DFT-HSE06 predicts that Cu3Au-type Ir$_{3}$Nb has a DOS near E$_{F}$ (about ±0.2 eV) of 0.243 states/eV per atom and a mean Fermi speed of 8.040 10⁵ m/s. DFT-r2SCAN gives the (11-20) face of CaGa$_{2}$Pt$_{2}$Sc in #164 (4.4 Å film) a DOS near E$_{F}$ (about ±0.2 eV) of 0.746 states/eV per atom. DFT-HSE06 gives Ag$_{4}$Au$_{3}$Sn$_{2}$ in #12 a DOS near E$_{F}$ (about ±0.2 eV) of 0.286 states/eV per atom. DFT-HSE06 gives BF$_{6}$K$_{2}$ in #8 a DOS near E$_{F}$ (about ±0.2 eV) of 0.298 states/eV per atom.